Computed values

| compound | system | functional | remark | result |
|---|---|---|---|---|
| bare (111) face of copper | reaction 2 CH3SO3* → C2H6SO3* + SO3* at a full inhibitor layer of methanesulfonic acid (bound by MeSO3H → CH3SO3* + ½ H2; 5.4 per nm²), surface cell area 1.48 nm² | transition-state theory on optB88-vdW//r²SCAN+rVV10 | r2SCAN+rVV10 missed its lab check on layers' densities and losses; faster ways of decomposing weren't searched; other bonds change too; the product can fall back, so it assumes a further step that takes 1 s; the products may lie far above their lowest places; with estimated vibrations | lg(r_net / s⁻¹) per site, competing pathways excluded, T = 150 °C -9.4; lg(r_net / s⁻¹) per site, competing pathways excluded, T = 250 °C -7.6; lg(r_net / s⁻¹) per site, competing pathways excluded, T = 350 °C -6.4; lg(r_net / s⁻¹) per site, competing pathways excluded, T = 450 °C -5.5 |
| bare W(110) | MoCl5 adsorbed on a full inhibitor layer of FC6H4NH2 (bound by FC6H4NH2 → C6H5NF* + ½ H2; 2.7 per nm²), 1.48 nm² cell, gas at 10 Pa | transition-state theory on rev-vdW-DF2//r²SCAN+rVV10 | not checked against measurements; each molecule is taken to wait as the bound ion; it binds more strongly between the inhibitors; the adsorbed precursor is ionized, so this holds only at about one per cell; with estimated vibrations | log₁₀ of the equilibrium fractional surface coverage of the undissociated molecule at 400 °C, reactions excluded -3.3 |